Calculations on Li5Si (P-62m) with hybrid DFT (HSE06) yield a D(E) averaged from about 0.2 eV below to about 0.2 eV above E_F of 0.228 states/eV per atom.
Calculations on MnNi2 (C2/m) (+2.25% uniaxial strain along [010], other dimensions held) with DFT (r2SCAN) yield a net magnetization of 0.0 μ_B/atom.